Calculated properties

When WPd2NiGe2 (P-4m2, #115) is calculated with WC, the density of states within about 0.2 eV of the Fermi level is 1.015 states/eV per atom.

When TaW7 (P4/mmm) is calculated with HSE06 hybrid DFT, the density of states within about 0.2 eV of the Fermi level is 0.256 states/eV per atom.

When ZrIr2Si (Cmcm, #63) (-1.5% biaxial strain in the (010) plane) is calculated with r2SCAN meta-GGA, the density of states within about 0.2 eV of the Fermi level is 0.547 states/eV per atom, the energy relative to the unstrained cell is 10.51 meV/atom and the mean in-plane stress, positive in tension is -7.280 GPa.

When NbC2 (P6/mmm, #191) is calculated with HSEsol, the density of states within about 0.2 eV of the Fermi level is 0.378 states/eV per atom and the mean Fermi velocity is 9.734 10⁵ m/s.

We ran GFN1-xTB (tight binding) on Zr5S4 (I4/m) (at 10 GPa) and found that its density of states within about 0.2 eV of the Fermi level is 1.932 states/eV per atom.

We ran DFT-LDA on Ta3Ir2PdGaAlIn (Pm, #6) and found that its density of states within about 0.2 eV of the Fermi level is 0.462 states/eV per atom.

When Mg2GaO4 (I4/mmm, #139) is calculated with DFT (PBEsol), the density of states within about 0.2 eV of the Fermi level is 0.686 states/eV per atom.

We ran HISS on TiRhCoPb (F-43m, #216) (remark: not the ground state) and found that its density of states within about 0.2 eV of the Fermi level is 0.082 states/eV per atom, its spin polarisation near the Fermi level is 99.81 %, its shear modulus (Hill average) is 55.62 GPa, its Young's modulus (Hill average) is 150.4 GPa, its elastic constant C11 is 212.0 GPa and its elastic constant C12 is 148.3 GPa.

When Mn3NbFe2 (P4/mmm, #123) is calculated with r2SCAN meta-GGA, the density of states within about 0.2 eV of the Fermi level is 1.052 states/eV per atom, the spin polarisation near the Fermi level is -64.26 %, the elastic constant C11 is 100.3 GPa, the elastic constant C12 is 114.8 GPa, the elastic constant C13 is 99.93 GPa and the elastic constant C33 is 175.9 GPa.

When Pt3Au3NiSn (Amm2, #38) is calculated with DFT (PBEsol), the density of states within about 0.2 eV of the Fermi level is 0.615 states/eV per atom, the spin polarisation near the Fermi level is -28.24 % and the largest spin moment on one atom is 0.292 μB.

We ran BEEF-vdW on Ta2RuGe2 (P4/mbm, #127) and found that its density of states within about 0.2 eV of the Fermi level is 0.339 states/eV per atom.

When TiNi4Sn3 (I4/mmm) is calculated with AM05, the density of states within about 0.2 eV of the Fermi level is 0.440 states/eV per atom.

We ran TASK on MgNi6Ga (P4/mmm, #123) (on the lattice of MgPt6Ga) and found that its density of states within about 0.2 eV of the Fermi level is 0.884 states/eV per atom, its spin polarisation near the Fermi level is -72.01 % and its largest spin moment on one atom is 0.588 μB.

When Sn3Ge2 (Cm) (+1.2% shear strain between [100] and [010]) is calculated with HSEsol, the density of states within about 0.2 eV of the Fermi level is 0.368 states/eV per atom.

When Nb2VAu2 (I4/mmm, #139) is calculated with optB88-vdW, the density of states within about 0.2 eV of the Fermi level is 0.784 states/eV per atom.

When Cu2HgPbSeTe3 (Cm, #8) (on the lattice of Cu2HgGeSeTe3) is calculated with rev-vdW-DF2, the density of states within about 0.2 eV of the Fermi level is 0.200 states/eV per atom.